First-principles data

* ZrGa3 (Pm-3m): phonons alone in r2SCAN, at 300 K electron mean free path λ at 300 K (r2SCAN) 6.7 nm